a single Mn adatom on bare β-Si3N4(0001); r2SCAN+rVV10 (remark: the surface is metastable, as it has a lower form); shortest adatom–N bond length at the global-minimum site: 2.04 angstrom; adsorption height at the most stable site, measured from the clean surface's topmost atom: 0.17 angstrom; q_Bader at the most stable adsorption site: 1.22 e; absolute value of the Hirshfeld-projected spin moment on the adatom, most stable site: 4.14 μ_B
single silicon atom on the clean, distorted (100) face of cubic TaN; rev-vdW-DF2 (remark: the adatom is metastable, as it's lower once it enters or rearranges the surface; a soft, vacancy-free slab, unlike the real crystal); shortest adatom–N bond length at the global-minimum site: 1.87 angstrom; adsorption height at the most stable site, measured from the clean surface's topmost atom: 1.31 angstrom; q_Bader at the most stable adsorption site: 0.08 e; absolute value of the Hirshfeld-projected spin moment on the adatom, most stable site: 0.00 μ_B
lone molybdenum atom on ruthenium (0001) carrying 25% of a monolayer of nitrogen; GGA-PBEsol (remark: the added element's arrangement is assumed); shortest adatom–N bond length at the global-minimum site: 1.89 angstrom; adsorption height at the most stable site, measured from the clean surface's topmost atom: 0.84 angstrom; q_Bader at the most stable adsorption site: 0.80 e; absolute value of the Hirshfeld-projected spin moment on the adatom, most stable site: 0.00 μ_B
a single W adatom on bare ZrN(100); r2SCAN+rVV10 (remark: the program warned about an electronic state); shortest adatom–N bond length at the global-minimum site: 1.94 angstrom; adsorption height at the most stable site, measured from the clean surface's topmost atom: 1.72 angstrom; q_Bader at the most stable adsorption site: -0.57 e; absolute value of the Hirshfeld-projected spin moment on the adatom, most stable site: 0.00 μ_B
individual Mn atom on an uncovered TiN(100) substrate; r2SCAN+rVV10; shortest adatom–N bond length at the global-minimum site: 2.01 angstrom; adsorption height at the most stable site, measured from the clean surface's topmost atom: 1.98 angstrom; q_Bader at the most stable adsorption site: 0.09 e; absolute value of the Hirshfeld-projected spin moment on the adatom, most stable site: 4.77 μ_B
individual Zn atom on an uncovered GaN(10-10) substrate; r2SCAN+rVV10; shortest adatom–N bond length at the global-minimum site: 2.01 angstrom; adsorption height at the most stable site, measured from the clean surface's topmost atom: 1.52 angstrom; q_Bader at the most stable adsorption site: 0.34 e; absolute value of the Hirshfeld-projected spin moment on the adatom, most stable site: 0.00 μ_B
a single Ru adatom on Co(0001) with a quarter monolayer of N; RPBE (remark: the added element's arrangement is assumed); d_min(adatom–N) at the saddle point of the lowest-energy hopping path: 1.81 angstrom; adatom height at the transition state of the easiest hop, relative to the clean surface's outermost atom: 0.89 angstrom; Bader charge at the transition state for the most favourable hop: 0.30 e; adatom spin moment magnitude (Hirshfeld) at the lowest-barrier hopping saddle point: 0.85 μ_B
individual Ti atom on an uncovered AlN(10-10) substrate; r2SCAN+rVV10; d_min(adatom–N) at the saddle point of the lowest-energy hopping path: 1.80 angstrom; adatom height at the transition state of the easiest hop, relative to the clean surface's outermost atom: 1.69 angstrom; Bader charge at the transition state for the most favourable hop: 0.83 e; adatom spin moment magnitude (Hirshfeld) at the lowest-barrier hopping saddle point: 0.87 μ_B
a single Ru adatom on Cu(100) with a quarter monolayer of N; r2SCAN+rVV10 (remark: the added element's arrangement is assumed); d_min(adatom–N) at the saddle point of the lowest-energy hopping path: 1.81 angstrom; adatom height at the transition state of the easiest hop, relative to the clean surface's outermost atom: 1.36 angstrom; Bader charge at the transition state for the most favourable hop: 0.41 e; adatom spin moment magnitude (Hirshfeld) at the lowest-barrier hopping saddle point: 2.07 μ_B
a single Ti adatom on bare tetragonal W2N(001), of the β-Mo2N type; rev-vdW-DF2 (remark: the adatom is metastable, as it's lower once it enters or rearranges the surface; the surface is metastable, as it has a lower form); shortest adatom–N bond length at the global-minimum site: 1.92 angstrom; adsorption height at the most stable site, measured from the clean surface's topmost atom: 1.52 angstrom; q_Bader at the most stable adsorption site: 0.85 e; absolute value of the Hirshfeld-projected spin moment on the adatom, most stable site: 0.00 μ_B
single Ir adatom on Ir(111) with 1/4 ML of adsorbed N; r2SCAN+rVV10 (remark: the added element's arrangement is assumed); shortest adatom–N bond length at the global-minimum site: 1.77 angstrom; adsorption height at the most stable site, measured from the clean surface's topmost atom: 0.90 angstrom; q_Bader at the most stable adsorption site: 0.35 e; absolute value of the Hirshfeld-projected spin moment on the adatom, most stable site: 0.00 μ_B